Computed values

At the r²SCAN+rVV10 level, the reaction Si-H + CH3OH → Si-OCH3 + H2 of one molecule with one Si-H bond in amorphous SiCN:H with a hydrogen content of 39 at.% (simulation cell Si$_{36}$N$_{22}$C$_{28}$H$_{54}$) (single typical site, bond length 1.5 Å, target Si coordination: 1 H, 1 N, 2 C, leaving H coordination: 1 Si) (remark: this method missed its lab check on reaction energies; the glass is a bond-switching model) shows a G(products) − G(reactants) at 25 °C with the by-product in the gas phase and each gas at 1 bar of -1.10 eV, a G(products) − G(reactants) at 400 °C with the by-product in the gas phase and each gas at 1 bar of -0.93 eV and a G(products) − G(reactants) at 900 °C with the by-product in the gas phase and each gas at 1 bar of -0.76 eV. According to r²SCAN+rVV10, the reaction Si-CH3 + NH3 → Si-NH2 + CH4 of one molecule with one Si-CH3 bond in porous carbon-doped oxide (SiCOH) with a methyl-to-silicon ratio of 2:3 (Si$_{27}$C$_{18}$O$_{45}$H$_{54}$ supercell) (for one representative 1.84 Å Si–C bond, attacked Si coordinated by 3 O and 1 C, leaving C by 3 H and 1 Si, at 109°, 111° and 112° to the breaking bond) (remark: this method missed its lab check on reaction energies; the glass is a bond-switching model) has a G(products) − G(reactants) at 25 °C with the by-product in the gas phase and each gas at 1 bar of -0.66 eV, a G(products) − G(reactants) at 400 °C with the by-product in the gas phase and each gas at 1 bar of -0.64 eV and a G(products) − G(reactants) at 900 °C with the by-product in the gas phase and each gas at 1 bar of -0.60 eV. According to r²SCAN+rVV10, the reaction Si-Si + H2O → Si-OH + H-Si of one molecule with one Si-Si bond in hydrogenated amorphous silicon carbide (SiC:H) with 42% H (modelled as Si40C44H60) (at one 2.39 Å bond picked for a low transition state, with the attacked Si bonded to 2 C and 2 Si, and the leaving Si to 1 H, 2 C and 1 Si at angles of 98°, 116° and 116° to the bond) (remark: this method missed its lab check on reaction energies; the glass is a bond-switching model) has a ΔG$_r$ (T = 25 °C, p$_i$ = 1 bar for every gas) of -0.34 eV, a ΔG$_r$ (T = 400 °C, p$_i$ = 1 bar for every gas) of 0.27 eV and a ΔG$_r$ (T = 900 °C, p$_i$ = 1 bar for every gas) of 1.03 eV. According to r²SCAN+rVV10, the reaction Si-H + CH3OH → Si-OCH3 + H2 of one molecule with one Si-H bond in hydrogenated amorphous silicon nitride (a-SiN:H, 20 at.% H, Si$_{44}$N$_{62}$H$_{26}$ supercell) (local environment of one 1.49 Å bond selected for low product-state energy: target Si linked to 1 H and 3 N, outgoing H to 1 Si) (remark: this method missed its lab check on reaction energies; the glass is a bond-switching model) has a G(products) − G(reactants) at 25 °C with the by-product in the gas phase and each gas at 1 bar of -1.52 eV, a G(products) − G(reactants) at 400 °C with the by-product in the gas phase and each gas at 1 bar of -1.31 eV and a G(products) − G(reactants) at 900 °C with the by-product in the gas phase and each gas at 1 bar of -1.10 eV.